First-principles data

With optB88-vdW, we obtain for titanium diselenide (space group P6$_{3}$/mmc, No. 194) (external pressure of 2 GPa) an enthalpy referenced to the octahedrally coordinated 1T polymorph of 135.9 meV/atom.